Crystal & Symmetry & System & Method & Remark & Result \\
\hline
α-cristobalite SiO2(101) with 4.9 NH2 per nm² & - & band of the N-C stretch of CH2 bonded to C and N (mixed with the N-C stretch of CH3 bonded to N; 2 modes per cell) at the reacting site after the step N-H* + Hf(NEtMe)4 → N-Hf(NEtMe)3* + HNEtMe, 1.6 nm² cell & PBEsol & not checked against measurements; one of several forms of this termination; the product may have lower forms; rough, from few k-points & infrared intensity (per cell, summed over both in-plane directions) 51 km/mol \\
bare m-HfO$_{2}$(001) surface & - & ordered monolayer of the carboxylic acid C12H22O2 (R-COOH → RCOO* + H*, R = undec-10-enyl, H* on a surface anion), 3.79 molecules/nm², 1 per cell & rev-vdW-DF2 & this kind of calculation missed its lab check; such tilts were far too large; includes a rearrangement of the surface & tilt of the tails from the surface normal 48 degrees \\
(10-10) surface of AlN with one NH$_{2}$ group bound to each outermost aluminum atom and one hydrogen atom to each outermost nitrogen atom & - & N atom (in C2H8AlN2; bonded to 2 H and N; accepting an H bond from N) of the adsorbed product of the step N-AlEt2* + N2H4 → N-AlEt(NHNH2)* + C2H6 (earlier: AlEt3 monomer binds at N-H and loses Et as C2H6), coverage 1.08 × 10¹⁴ cm⁻² & r2SCAN on r2SCAN+rVV10 geometries & the product may have lower forms & Bader charge of N (ground state) -0.80 e; Bader charge of N (with the core hole, counting its charge) -0.92 e; adsorbate's gain of Bader electrons with the core hole (which overstates the charge transfer) 0.14 \\
alpha-alumina & - & $\mathrm{Ge_{Al}}$-$\mathrm{Ge_{Al}}$ complex, charge +1, spin 1/2, about C3 symmetry, nucleus: Ge with 3 O at 1.89 Å, part of the defect and with the most spin & HSE06 & this charge is never the stable one; the isotropic part lacks core polarization & principal ⁷³Ge hyperfine value (smallest in size) -1556 MHz; principal ⁷³Ge hyperfine value (middle in size) -1556 MHz; principal ⁷³Ge hyperfine value (largest in size) -1568 MHz \\
tetragonal (P42/nmc) Hf0.5Zr0.5O2 with La on 9.38% of the cation sites and P on 9.38% of the cation sites & - & stress-free, one quasi-random Hf13Zr13La3P3O64 cell & r2SCAN+rVV10 & the tetragonal cell is distorted, and is tetragonal only on average & effective coordination number of La 7.4; mean bond length of La 2.420 Å; effective coordination number of Hf 6.1; mean bond length of Hf 2.114 Å; effective coordination number of Zr 6.1; mean bond length of Zr 2.128 Å \\
amorphous indium gallium zinc oxide with an atomic ratio of In:Ga:Zn = 4:1:1 & - & O atom (bonded to 4 In; 3.07 Å from the defect) at an O vacancy with one H 4.0 Å away (charge -1; as H on metal; the missing O was bonded to 4 In; the metals nearest to the vacant site are In at 1.7 Å, In at 1.9 Å, In at 2.0 Å, Zn at 3.7 Å and Ga at 3.8 Å) & r2SCAN & not checked against measurements; a learned potential made the glass; metals trap two of the electrons, and in HSE06 such forms are almost never as stable as charge +1; without the cell's charged background, about 0.2 eV higher per unit of positive charge; with the core hole its sign may differ & initial-state O 1s binding-energy shift (relative to its element's mean in the defect-free film) 0.07 eV; initial-state O 1s binding-energy shift (relative to the same atom without the defect) 0.12 eV \\
polar orthorhombic ZrO$_{2}$ containing Ce on 12.5% of the cation sites in a planar arrangement, adjacent cation planes normal to the a axis being filled in turn & - & Zr$_{28}$Ce$_{4}$O$_{64}$ supercell, zero stress & r2SCAN+rVV10 & - & mean Born effective charge of Ce 5.56 e; mean Born effective charge of Zr 5.44 e; mean Born effective charge of O -2.73 e \\
bare hexagonal La2O3(0001) & - & ordered monolayer of the carboxylic acid C11H5F17O2 (R-COOH → RCOO* + H*, R = 1H,1H,2H,2H-perfluorodecyl, H* on a surface anion) & rev-vdW-DF2 & this kind of calculation missed its lab check; at one density or more, includes a rearrangement of the surface & packing density with the lowest energy per molecule (out of 2.49, 2.99 and 3.74) 3.74 molecules/nm² \\
reaction Cu(cyclo[CH2CH2CHCHCH2CHCHCH])(hfac)* → Cu(hfac)* + cyclo[CH2CH2CHCHCH2CHCHCH]* on Al/Cu-terminated θ-CuAl2(101) & - & hfac: hexafluoroacetylacetonate & harmonic transition-state theory on RPBE//rev-vdW-DF2 & - & log10 of the backward rate constant in s⁻¹ (300 °C, per site at unit coverages) 6.1 \\
PH$_{2}$* → PH* + H* on Pt(111) & - & - & RPBE//rev-vdW-DF2 & not checked against measurements & reaction energy (each species adsorbed separately) -0.57 eV \\
Si–O bond cleavage in Si(OSiH$_{3}$)F$_{2}$-OSiH$_{3}$ (a cluster model of SiO$_{2}$) by HF$_{2}$⁻ in aqueous solution & - & no additional explicit H2O molecules, 1 mol/L etchant, associative route & ωB97M-V/SMD//B3LYP-D4 & this method missed its lab check; the change with temperature is unreliable; with so few waters the barrier may be far off & Gibbs energy barrier at 80 °C (largest rise from the reactants or any minimum reached first) 69.1 kJ/mol; log10 of the Eyring rate per bond in s⁻¹ (80 °C, 1 mol/L of etchant) 2.7 \\
cobalt & Fm-3m, no. 225 & Ag solute atom at the (111) surface, Ag substituting for an edge Co atom of the close-packed B-type step (triangular microfacet) on unreconstructed vicinal (332), terrace width 11.3 Å, one Ag per 7.3 Å of step & RPBE on rescaled PBEsol geometries & - & magnetic moment of Ag 0.0 μB \\
Si(100)-(2×1) with the dangling bond of every dimer atom saturated by one H & - & adsorbed product of the step Si-H* + Ni(iPr-amd)2 → Si-Ni(iPr-amd)* + HiPr-amd (iPr-amd = N,N'-diisopropylacetamidinato), coverage 0.85 × 10¹⁴ cm⁻² & r2SCAN on r2SCAN+rVV10 geometries & the product may have lower forms & shift of the vacuum level by the adsorbate (relative to the adsorbate-free surface) -1.00 eV \\
Ti(CH$_{3}$)Cl$_{3}$ + H → TiCl$_{3}$ + CH$_{4}$ reaction with all species adsorbed on Si/Ti-terminated Ti$_{5}$Si$_{3}$(0001) & - & - & harmonic transition-state theory on RPBE//rev-vdW-DF2 & the program warned about an electronic state; a much lower path may exist & log10 of the forward rate constant in s⁻¹ (200 °C, per site at unit coverages) -8.7; log10 of the forward rate constant in s⁻¹ (300 °C, per site at unit coverages) -4.9; log10 of the forward rate constant in s⁻¹ (400 °C, per site at unit coverages) -2.2; log10 of the backward rate constant in s⁻¹ (300 °C, per site at unit coverages) -8.5 \\
tetragonal (P42/nmc) Hf$_{0.5}$Zr$_{0.5}$O$_{2}$:Ba with Ba at a cation-site fraction of 6.25% and compensating V_O at an O-site fraction of 3.12% & - & 0% biaxial strain relative to the polar phase's (111) plane, lowest-energy orientation for this phase, one Hf$_{15}$Zr$_{15}$Ba$_{2}$O$_{62}$ SQS cell & r2SCAN+rVV10 & the tetragonal cell is distorted, and is tetragonal only on average & mean Born effective charge of Ba 2.84 e; mean Born effective charge of Hf 5.23 e; mean Born effective charge of Zr 5.31 e; mean Born effective charge of O -2.64 e \\
amorphous Si$_{2}$N$_{2}$O terminated with 1.7 NH$_{2}$, 3.4 OH and 3.4 NH groups per nm² & - & etch step (*N)(*O)2Si(NH2) + HCl(g) → (*N)(*O)SiCl(NH2) + *OH (HCl breaking the Si-O back bond), fourfold-coordinated Si, initially 1.63/1.64 Å from its O neighbors and 1.71/1.72 Å from its N neighbors, 1.63 Å bond dissociates, 1.18 nm² simulation cell & r2SCAN+rVV10 & its edge-sharing tetrahedra may be unusually reactive; one patch of a glass that a learned potential made; one site of one small amorphous model; the surface is metastable, as it has a lower form & change in the cell's outward dipole (with the products adsorbed, from the surface before the step) -0.24 e Å \\
β-Si$_{3}$N$_{4}$(0001) terminated with 6.0 NH$_{2}$ and 6.0 NH groups per nm² & - & reaction N-AlEt2* + NH3 + NH3 → N-AlEt(NH2)* + C2H6 + NH3 (co-reactant's ligand exchange; following N-H* + AlEt3 → N-AlEt2* + C2H6; the grafted Al is bonded to one N and two NH2 of the surface), A$_{cell}$ = 1.50 nm² & r2SCAN+rVV10 & includes a rearrangement of the surface; other bonds change too & zero-point correction to the co-adsorption energy of both molecules before reaction 0.20 eV \\
the gas-phase reaction RuCp2 + SiCl(OSiH3)3 → RuCpCl + Si(OSiH3)3(cyclo[CHCHCHCHCH]) & - & second reactant: a molecular model of a chloride; surface modeled: silica & transition-state theory with Eckart tunneling on PW6B95-D3(BJ)//ωB97X-D3(BJ) & not checked against measurements & log10 of the rate constant in cm³ molecule⁻¹ s⁻¹ (100 °C, high-pressure limit) -46.4; log10 of the rate constant in cm³ molecule⁻¹ s⁻¹ (200 °C, high-pressure limit) -40.0; log10 of the rate constant in cm³ molecule⁻¹ s⁻¹ (300 °C, high-pressure limit) -35.8; log10 of the rate constant in cm³ molecule⁻¹ s⁻¹ (400 °C, high-pressure limit) -32.8 \\
initially adsorbate-free Mo(110) slab with Cl added at an areal density of 1.2 nm⁻² & - & recoil ejection of MoCl from the surface, kick along the outward normal to the group MoCl as a whole with ligands that it shared with its neighbours, which has 10 Mo-Mo and 2 Cl-Mo bonds to the surface and whose Mo lies 1.92 Å below the highest atom, 0.84 nm² cell at 0 K & r2SCAN molecular dynamics & this method missed its lab check on differences between elements' cohesive energies; the threshold for a recoil of one of its atoms alone could be quite different & threshold recoil energy 8.85 eV; ratio of the threshold recoil energy to the frozen-atom removal energy 1.07 \\
IrAl & Pm-3m & randomly placed interstitial N atoms, 11.8 per 100 lattice sites, begun on the site that a DFT search chose, atoms at rest, averaged over directions & r2SCAN + Kubo-Greenwood on PBEsol geometries & not checked against measurements; spin-orbit coupling, which is left out, would probably raise it; the interstitials may not be on their most stable site; another site could change it twofold or more; many interstitials left their starting site; not fully relaxed & residual resistivity 195 μΩ cm; residual resistivity per defect concentration 17 μΩ cm per % of sites \\
AlP (space group F-43m) doped with 7.6×10²⁰ cm⁻³ C occupying 3.12% of the P sublattice & - & periodic charge-neutral doping, pristine r2SCAN lattice constants, SOC not included & HSE06 on r2SCAN geometries & this method missed its lab check & optical effective mass (undoped host with as many holes in rigid bands) 0.616 m_e; unscreened plasma energy (undoped host with as many holes in rigid bands) 1.30 eV \\
anatase titanium dioxide & I4$_{1}$/amd, no. 141 & $\mathrm{Cu_{Ti}}$, total magnetic moment 2 μB for q = -1 and 1 μB for q = -2 & r2SCAN + one-dimensional multiphonon theory with HSE06 coupling & the carrier changes its orbital on the way; the host also self-traps holes; from an extrapolated curve; other routes probably dominate; such values missed their lab check badly, and real capture can be far faster & direct multiphonon capture cross-section at 300 K (hole capture at charge -2) 5.1e-19 cm² \\
Ni(111) carrying one adatom & - & reaction Ni* + 3 CO(g) → Ni(CO)3(g) at the added Ni atom (originally bonded to 3 Ni), 1.30 nm² slab cell & r2SCAN+rVV10 & not checked against measurements & overall reaction energy per atom removed -2.76 eV \\
bare Ta(110) & - & surface Ta atom (bonded to 10 Ta, and to Cl and Hf of the adsorbate; 0.1 Å above the adsorbate-free surface's top heavy atom) beside the adsorbed product of the step HfCl4 → HfCl3* + Cl*, coverage 0.81 per nm² & PBEsol ΔSCF on r2SCAN+rVV10 geometries & its lab check passed, but had no case like this; the product may have lower forms & core-level Ta 4f7/2 binding energy (from the Fermi level, calibrated to one measured line) 22.04 eV; core-level Ta 4f7/2 binding-energy shift (relative to the substrate's own line) 0.47 eV \\